Computed values

With r2SCAN with HSE06 band edges, we obtain for an As_Ga center in corundum-type Ga2O3 (in the growth that favours it most, with chemical potentials relative to the elements of -0.86 eV for As and -2.88 eV for Ga) (remark: not checked against measurements) an E_f(q = +2, E_F = E_VBM) of -4.70 eV, an E_f(q = +1, E_F = E_VBM) of -0.96 eV, an E_f(q = 0, E_F = E_VBM) of 2.18 eV and an energy of defect formation with the Fermi level at the gap centre of -0.06 eV.
With r2SCAN with HSE06 band edges, we obtain for Ru on Zr's site in ZrO2 (space group Pca21) (in the growth that favours it most, with chemical potentials relative to the elements of 0 eV for Ru and -7.6 eV for Zr) (remark: not converged with the cell's size; not checked against measurements) an E_f(q = +4, E_F = E_VBM) of -2.50 eV.
Calculations on interstitial As in 4H-SiC (space group P63mc) (in the growth that favours it most, with chemical potentials relative to the elements of 0 eV for As) with r2SCAN with HSE06 band edges (remark: a lower state may be missing; the guest may have taken a host atom's site; not checked against measurements) yield an E_f(q = +2, E_F = E_VBM) of 6.75 eV, an E_f(q = +1, E_F = E_VBM) of 8.25 eV, an E_f(q = 0, E_F = E_VBM) of 10.16 eV and an E_f(q = -1, E_F = E_VBM) of 13.00 eV.
Calculations on a Mg_i center in h-BN (space group #194) (in the growth that favours it most, with chemical potentials relative to the elements of 0 eV for Mg) with r2SCAN+rVV10 with HSE06 band edges (remark: a lower state may be missing; an unsure finite-size correction; not checked against measurements) yield an E_f(q = +2, E_F = E_VBM) of -2.79 eV and an energy of defect formation with the Fermi level at the gap centre of 2.73 eV.
Calculations on a F_i center in bixbyite Dy2O3 (in the growth that favours it most, with chemical potentials relative to the elements of -3.54 eV for F) with r2SCAN with HSE06 band edges (remark: a lower state may be missing; the guest's 4f shell is frozen; not checked against measurements) yield an E_f(q = -1, E_F = E_VBM) of 2.72 eV and an energy of defect formation with the Fermi level at the gap centre of 0.00 eV.
With r2SCAN with HSE06 band edges, we obtain for a Re_Sc center in monoclinic ordered Sc0.125Al0.875N (space group #8) (an ordered alloy, in the growth that favours it most, with chemical potentials relative to the elements of 0 eV for Re and -3.33 eV for Sc) (remark: the host itself is unstable; the chemical potentials are unsure; not checked against measurements) an E_f(q = +2, E_F = E_VBM) of -2.67 eV, an E_f(q = +1, E_F = E_VBM) of 0.05 eV, an E_f(q = 0, E_F = E_VBM) of 3.57 eV, an E_f(q = -1, E_F = E_VBM) of 8.11 eV, an E_f(q = -2, E_F = E_VBM) of 12.87 eV and an energy of defect formation with the Fermi level at the gap centre of 2.68 eV.
Calculations on a W_i center in zincblende AlAs (in the growth that favours it most, with chemical potentials relative to the elements of 0 eV for W) with r2SCAN with HSE06 band edges (remark: a lower state may be missing; an unsure finite-size correction; not checked against measurements) yield an E_f(q = +3, E_F = E_VBM) of 2.59 eV.
With r2SCAN with HSE06 band edges, we obtain for a P_i center in rhombohedral Pb2ZrTiO6 (space group #160) (in the growth that favours it most, with chemical potentials relative to the elements of -3.52 eV for P) (remark: a lower state may be missing; the guest may have taken a host atom's site; not checked against measurements) an E_f(q = -3, E_F = E_VBM) of 15.86 eV.
Calculations on interstitial Ta in zinc-blende CdS (space group F-43m) (with the pure elements as reservoirs) with HSE06 (remark: a lower state may be missing; an unsure finite-size correction; a hybrid suits this metal reservoir poorly; not checked against measurements) yield an E_f(q = +5, E_F = E_VBM) of -2.29 eV.
With r2SCAN with HSE06 band edges, we obtain for a Hf_Ba center in rhombohedral BaTiO3 (space group #160) (in the growth that favours it most, with chemical potentials relative to the elements of -2.57 eV for Hf and -2.32 eV for Ba) (remark: not checked against measurements) an E_f(q = +2, E_F = E_VBM) of -4.64 eV and an energy of defect formation with the Fermi level at the gap centre of -0.68 eV.
With HSE06, we obtain for a P_Al center in alpha-Al2O3 (space group #167) (with the pure elements as reservoirs) (remark: not checked against measurements) an E_f(q = -4, E_F = E_VBM) of 34.33 eV.
Calculations on a Mo_i center in Te-I (in the growth that favours it most, with chemical potentials relative to the elements of -0.92 eV for Mo) with r2SCAN+rVV10 with HSE06 band edges (remark: an unsure finite-size correction; a lower state may be missing; the defect may not keep this charge in a larger cell; not checked against measurements) yield an E_f(q = +4, E_F = E_VBM) of 2.73 eV.
With r2SCAN+rVV10 with HSE06 band edges, we obtain for a Nb_Mo center in 3R-MoS2 (in the growth that favours it most, with chemical potentials relative to the elements of -3.17 eV for Nb and -2.47 eV for Mo) (remark: not checked against measurements) an E_f(q = -1, E_F = E_VBM) of 0.20 eV and an energy of defect formation with the Fermi level at the gap centre of -0.51 eV.
With r2SCAN with HSE06 band edges, we obtain for Sr on Si's site in Si2ON2 (space group Cmc21) (in the growth that favours it most, with chemical potentials relative to the elements of -3.13 eV for Sr and -1.6 eV for Si) (remark: not converged with the cell's size; not checked against measurements) an E_f(q = +2, E_F = E_VBM) of 6.37 eV, an E_f(q = 0, E_F = E_VBM) of 9.16 eV and an E_f(q = -2, E_F = E_VBM) of 13.13 eV.
Calculations on a Nb_W center in 2H-WS2 (in the growth that favours it most, with chemical potentials relative to the elements of -3.17 eV for Nb and -2.24 eV for W) with r2SCAN+rVV10 with HSE06 band edges + a hydrogenic model with r2SCAN's band mass (remark: not checked against measurements) yield an E_f(q = 0, E_F = E_VBM) of 0.10 eV.
With r2SCAN with HSE06 band edges, we obtain for a Se_O center in B-Ta2O5 (on the 8f site with 2 Ta neighbours at a mean 1.92 Å, in the growth that favours it most, with chemical potentials relative to the elements of -0.18 eV for Se and -3.35 eV for O) (remark: not checked against measurements) an E_f(q = +4, E_F = E_VBM) of -7.76 eV, an E_f(q = +3, E_F = E_VBM) of -4.63 eV, an E_f(q = +2, E_F = E_VBM) of -2.77 eV, an E_f(q = +1, E_F = E_VBM) of -0.06 eV, an E_f(q = 0, E_F = E_VBM) of 2.58 eV and an energy of defect formation with the Fermi level at the gap centre of 1.72 eV.